Simulation summary

Within DFT (r2SCAN), SrPdAs (space group P-6m2) is found to have a V/N of 23.7 Å3/atom.